| compound | symmetry | system | theory | longest distance from Cd to its first shell of neighbours [Å] | strain normal to the (001) plane [%] |
|---|---|---|---|---|---|
| lead cadmium sulfide Pb3CdS4 | Pmmm | -1% biaxial strain parallel to (001) | DFT (r2SCAN) | 2.915 | 0.791 |
| CdZn3SO3 | Pm | +1.5% biaxial strain parallel to (001) | DFT (PBEsol) | 2.562 | -1.550 |